Calculated properties

[PBEsol+DMFT] Mg₂ZnNiO₄ (space group Pm): long-time d-shell moment in the paramagnet (maximum over sites) = 1.904 μ_B, largest equal-time local magnetic moment of any d shell = 1.930 μ_B